DFT results

Hg6S3Se2Te (space group P3m1), P substituting for S (site 3 of 3), 8.33% P
functional: PBE+D3
remark: doubtful
total spin magnetic moment of the cell: 0.001 Bohr magnetons
largest single-site spin moment (m_max): 0.000 Bohr magnetons